Simulation summary

[HSE06] ZrTa2O6 [P2_1/c]: computed minimum direct band gap = 1.23 eV, volumetric mass density = 8.41 g/cm3, energy above the convex hull of competing phases = 56 meV/atom
[r2SCAN+rVV10] Cu2Mo2S5 [P21/c]: computed minimum direct band gap = 0.54 eV
[r2SCAN+rVV10] BeSi2Sb2 [I-4]: computed minimum direct band gap = 0.57 eV
[r2SCANh] Ba8Se5S2 [I4/mmm]: computed minimum direct band gap = 0.64 eV, volumetric mass density = 4.53 g/cm3, energy above the convex hull of competing phases = 34 meV/atom